First-principles data

DFT (r2SCAN) predicts that orthorhombic AgCa3Ge3 [Cmcm, orthorhombic] has an electrons per atom (filled shells, Ag 4d) of 9.8, a band centre from the Fermi level (filled shells, Ag 4d) of -5.04 eV, an electrons per atom (filled shells, Ge 4s) of 1.6, a band centre from the Fermi level (filled shells, Ge 4s) of -8.19 eV, an electrons per atom (filled shells, Ge 4p) of 3.7 and a band centre from the Fermi level (filled shells, Ge 4p) of -2.11 eV.

DFT (r2SCAN) gives MgNbGe [P4/nmm] a reflectance (450 nm) of 48 %, a reflectance (550 nm) of 50 %, a reflectance (633 nm) of 46 % and a reflectance (650 nm) of 46 %.

DFT (r2SCAN) predicts that CoRh2Te2 [Ibam] has a nearest neighbours (Co–Te) of 2.51 Å and a nearest neighbours (Rh–Te) of 2.58 Å.

DFT (r2SCAN) gives V6FeSi [Pm-3] a permittivity at 633 nm (ε1) of -6.1 and a permittivity at 633 nm (ε2) of 32.